DFT results

[HSE06 hybrid DFT] Sn4S7Se (space group Pm, no. 6), 2D form, 2-layer (remark: doubtful): ionization potential (IP) = 7.2 eV
[DFT (PBE)] B27 iron monoboride(001) surface, 8.0 Å thin film: N(E) within ~0.2 eV of E_F = 0.641 states/eV per atom, spin polarisation near the Fermi level = -32.20 %, highest spin moment of any atom = 2.076 μB
[GFN1-xTB (tight binding)] Sn3Si (space group P-4m2, no. 115): volume = 31 Å³/atom
[PET-OMat-S (machine-learned potential)] SnGe3 (space group P-4m2), neutral Li interstitial, 32-atom cell, Sn-rich: formation enthalpy = -0.4 eV
[PET-OMat-S (machine-learned potential)] WMo3S8 (space group Imm2, no. 44), Sb on the Mo site (site 2 of 2), sublattice concentration 1/6 (remark: doubtful: it includes the strain energy of another functional's geometry): substitution energy E_sub = 5.4 eV
[r2SCAN meta-GGA] MgCdS2 (space group R-3m), (11-20) surface, 15.2 Å film: ionization potential (IP) = 5.3 eV
[DFT (PBE)] Ge2Sn3 (space group C2/m, no. 12), neutral Sn vacancy (next to 4 Sn), 30-atom supercell, Sn-rich conditions: formation enthalpy = 1.2 eV
[DFT (PBE)] 2H-gallium phosphide(11-20) surface, 5.8 Å thin film: E_vac − E_CBM = 4.5 eV [observed: GaP (cubic, F-43m): electron affinity 4 eV]
[DFT (PBEsol)] BaPbHf2O6 (space group I4mm, no. 107): volume = 14 Å³/atom
[PBE+D3] Ca4In2N (space group I4_1/amd, no. 141), Se on the N site, sublattice concentration 1/4: N(E) within ~0.4 eV of E_F = 0.291 states/eV per atom
[PET-OMat-S (machine-learned potential)] Mo4AlS8 (space group I-4m2, no. 119), Br on the S site (3-fold site), sublattice concentration 1/16: substitution energy E_sub = 1.0 eV
[MACE-MPA-0 (machine-learned potential)] tetragonal thallium monoselenide(101) surface, 8.1 Å thin film: surface energy γ = 0.3 J/m²
[r2SCAN meta-GGA] Sn2Ge2CSi7 (space group Cm, no. 8) (remark: doubtful: it includes the strain energy of another functional's geometry): formation energy per atom = 0.3 eV/atom
[SevenNet-0 (machine-learned potential)] GeSiO4 (space group P2_1, no. 4): formation energy per atom = -2.2 eV/atom
[SevenNet-0 (machine-learned potential)] Ba2TiTaO6 (space group P4/mmm, no. 123): volume = 14 Å³/atom
[PET-OMat-S (machine-learned potential)] Mg3SSeTe(11-20) surface (space group P3m1, no. 156), 4.2 Å thin film: surface energy γ = 0.3 J/m²
[DFT (PBEsol)] CaAl2Ge2 (space group P-3m1, no. 164) (remark: doubtful: it includes the strain energy of another functional's geometry): formation energy per atom = -0.4 eV/atom
[DFT (PBE)] Y2Sc3AlN6 (space group P3m1), Ba substituting for Y (site 2 of 2), 25% Ba (remark: doubtful): total spin magnetic moment of the cell = 0.000 μB, highest spin moment of any atom = 0.000 μB
[r2SCAN meta-GGA] Sn9Si7 (space group Cmm2), B substituting for Si (site 4 of 4), 14.3% B: N(E) within ~0.4 eV of E_F = 0.144 states/eV per atom
[PET-MAD-S 1.6 (machine-learned potential)] In3PAsSb (space group Imm2, no. 44): volume = 30 Å³/atom
[r2SCAN meta-GGA] YCo2Ge2(100) surface (space group I4/mmm, no. 139), 7.8 Å thin film: work function Φ = 4.3 eV
[MACE-MPA-0 (machine-learned potential)] Al2Ga6PAs7 (space group Cm): volume = 23 Å³/atom
[DFT (PBEsol)] HfZr2Si3N8 (space group P1, no. 1): average nearest-neighbor distance around Zr (CN = 4) = 2.100 Å
[PET-MAD-S 1.6 (machine-learned potential)] Rb2CdICl3 (space group Immm, no. 71) (remark: doubtful: the cell and its end members may not have kept one structure): formation energy referenced to the I4/mmm phases of Rb2CdCl4 and Rb2CdI4 = 56.88 meV/atom